Calculated properties

Calculations on a surface Hf atom (bonded to 6 O, and to O of the adsorbate; 1.3 Å below the adsorbate-free surface's top heavy atom) beside intact adsorbed H2O2 on pristine monoclinic HfO2(-111) (surface coverage 0.76 nm⁻²) with PBEsol ΔSCF on r²SCAN+rVV10 geometries (remark: its lab check passed, but had no case like this; at best metastable, as a reacted form is lower; less sure for a transition metal in a compound) yield a XPS chemical shift of Hf 4f7/2 from the substrate component of 0.00 eV.